First-principles data

1. LaSr12Ba4SbS16 (space group P-1, triclinic): HSE06 hybrid DFT computed direct gap Eg^dir 1.76 eV
2. Mn4HgY2Te4O24 (space group P1, triclinic): r2SCAN+U (remark: the magnetic order is undecided) largest local moment 2.58 μB, μ_0M_s 0.00 T, energy advantage of parallel spin alignment over the best alternative arrangement -1 meV per magnetic atom